Simulation summary

Task: estimate the DFT-HSE06 result for Si on Hf's site next to W on Hf's site in HfZrO4 (Pc) (polar orthorhombic phase, Hf and Zr in alternate (001) planes, charge +1, spin 1/2, about C1 symmetry, nucleus: Zr with 7 O at 2.05 to 2.26 Å, 3.38 Å from the atom with the most spin) (remark: hardly checked against measurements for such a metal; the isotropic part lacks core polarization).
Answer: axial ⁹¹Zr hyperfine coupling b (A∥ = a + 2b) 0.72 MHz

Q: What does r2SCAN on HSE06 geometries give for Ir on Zr's site in monoclinic ZrO2 (P21/c) (charge +2, spin 3/2, about C1 symmetry, nucleus: Zr with 7 O at 2.03 to 2.42 Å, 3.4 Å from the atom with the most spin) (remark: hardly checked against measurements for such a metal; the isotropic part lacks core polarization; in a test radical the isotropic part was over 25% off the all-electron value)?
A: The axial ⁹¹Zr hyperfine coupling b (A∥ = a + 2b) is -0.80 MHz.